Mg2In (P-62m): calculated and measured properties

Lattice constant c: calculated: DFT (r2SCAN) 3.545 Å; DFT (PBEsol) 3.416 Å | expt.: 3.42 Å (Fe2P type)